Calculated properties

Crystal & System & Method & Remark & Stable charge state throughout the Si band gap [e] \\
\hline
P on Si's site with added H near the interface of SiO2 on Si(001) & 3.7 Å into the Si from interface 1 & TASK & one site in one model; shallow levels aren't counted & 0.00 \\